According to r²SCAN, orthorhombic Ac1 Ag2 B1 S4 (space group I222, #23) has a formation enthalpy of -1.04 eV atom⁻¹.
According to optB88-vdW, monoclinic Ba2 Ca3 Mg6 Sr1 (space group C2/m, #12) (remark: doubtful: it includes the strain energy of another functional's geometry) has a formation enthalpy of -0.07 eV atom⁻¹.
According to HSE, monoclinic Au1 V1 (space group P2/m, #10) has a formation enthalpy of 0.06 eV atom⁻¹.
According to TM, Ti2TaNb3 (space group Cmmm) has a formation enthalpy of 0.06 eV atom⁻¹.
According to AM05, SrMgAg2Zn2 (space group P-3m1) has a formation enthalpy of -0.18 eV atom⁻¹.
According to r²SCAN, monoclinic Pb5 S2 Te3 (space group C2/m, #12) has a formation enthalpy of -0.56 eV atom⁻¹.
According to r2SCAN+D3(BJ)-ATM, monoclinic Ag2 Li2 O4 Zr1 (space group C2/m, #12) (remark: doubtful: it includes the strain energy of another functional's geometry) has a formation enthalpy of -1.91 eV atom⁻¹.
At the DFT-LDA level, cubic Ba2 O6 Pd1 Ti1 (space group Fm-3m, #225) (remark: doubtful: it includes the strain energy of another functional's geometry) shows a formation enthalpy of -2.63 eV atom⁻¹.
According to MACE-MPA-0 (machine-learned potential), orthorhombic Co6 Ga3 Nb2 Ta1 (space group Immm, #71) has a formation enthalpy of -0.33 eV atom⁻¹.
At the OFR2 level, Ti3Mo2Al (space group P4/mmm) shows a formation enthalpy of -0.24 eV atom⁻¹.
According to GGA-PBEsol, rhombohedral Ag2 Ba1 Rh1 (space group R3m, #160) has a formation enthalpy of -0.04 eV atom⁻¹.
At the MACE-MPA-0 (machine-learned potential) level, tetragonal C1 Ge2 (space group I-4m2, #119) shows a formation enthalpy of 0.44 eV atom⁻¹.
According to rSCAN, Ti3Nb2Zn (space group Cmmm) (remark: doubtful: it includes the strain energy of another functional's geometry) has a formation enthalpy of -0.03 eV atom⁻¹.
At the RPA@r2SCAN level, Hf3Si3N8 (space group R-3m) shows a formation enthalpy of -1.09 eV atom⁻¹.
According to HSE, monoclinic In1 S4 Zr2 (space group P2/m, #10) has a formation enthalpy of -1.48 eV atom⁻¹.
At the HSE level, orthorhombic Al1 As2 Ga3 N2 (space group Cmm2, #35) shows a formation enthalpy of -0.28 eV atom⁻¹.
According to r2SCAN+rVV10, Hf2VSe4Te2 (space group P3m1) has a formation enthalpy of -1.13 eV atom⁻¹.
At the MS-PBEl level, orthorhombic Ag1 Zr2 (space group Immm, #71) (remark: doubtful: it includes the strain energy of another functional's geometry) shows a formation enthalpy of -0.16 eV atom⁻¹.
At the rSCAN level, cubic Au1 Bi1 Ca1 Sr1 (space group F-43m, #216) shows a formation enthalpy of -0.93 eV atom⁻¹.
According to HSE, tetragonal Ca1 Ga2 Mg2 (space group I4/mmm, #139) has a formation enthalpy of -0.32 eV atom⁻¹.
At the optPBE-vdW level, tetragonal Cu1 Nb2 Sn1 (space group P4/mmm, #123) shows a formation enthalpy of -0.04 eV atom⁻¹.
According to DFT-LDA, tetragonal As1 In5 P4 (space group I-4m2, #119) has a formation enthalpy of -0.21 eV atom⁻¹.
At the SevenNet-l3i5 (machine-learned potential) level, tetragonal Ni1 Si1 V2 (space group P4/mmm, #123) shows a formation enthalpy of -0.41 eV atom⁻¹.
At the DFT-LDA level, orthorhombic Cd1 S1 Se2 Te1 Zn3 (space group Amm2, #38) shows a formation enthalpy of -0.53 eV atom⁻¹.
At the PET-MAD-S 1.6 (machine-learned potential) level, cubic Cs1 Rb1 S1 (space group F-43m, #216) shows a formation enthalpy of -1.23 eV atom⁻¹.
According to MACE-MPA-0 (machine-learned potential), orthorhombic Ca2 Ge1 Mg2 Si1 (space group Pmc2$_1$, #26) has a formation enthalpy of -0.51 eV atom⁻¹.
At the GGA-PBEsol level, tetragonal Ba1 Cd2 P2 (space group I4/mmm, #139) shows a formation enthalpy of -0.54 eV atom⁻¹.
According to r2SCAN+rVV10, rhombohedral Co1 Cr1 La2 O6 (space group R-3, #148) has a formation enthalpy of -2.89 eV atom⁻¹.
According to DFT-LDA, rhombohedral Mg3 O5 Zn2 (space group R-3m, #166) (remark: doubtful: it includes the strain energy of another functional's geometry) has a formation enthalpy of -2.60 eV atom⁻¹.
According to LAK, cubic Cr2 Mn1 Zr1 (space group F-43m, #216) (remark: doubtful: a missing or small moment may come from starting with too little spin, or none) has a formation enthalpy of 0.74 eV atom⁻¹.
According to HSE, tetragonal O4 Pb1 Pt1 (space group I4$_1$md, #109) has a formation enthalpy of -0.60 eV atom⁻¹.
According to SevenNet-0 (machine-learned potential), tetragonal AgInSe$_2$ has a formation enthalpy of -0.43 eV atom⁻¹. Experiment gives it a formation enthalpy of -241.8 kJ/mol.